DFT results

4H-silicon carbide, Sr at the Si position (Sr_Si), 4H polytype, quasi-cubic (k) Si site, charge -2, no free-carrier scattering, averaged over directions; HSE06 (partly with r2SCAN force constants) + T-matrix and Boltzmann transport (remark: the same calculation in r2SCAN missed its lab check on dopants that give free carriers; the defect's scattering is probably a little low; may not be converged in the phonon mesh; rough, as it's largely extrapolated to long waves; from a small supercell, whose images affect the defect strongly); κ_lat(300 K) at a defect concentration of 1×10²¹ cm⁻³ 45.8 W m-1 K-1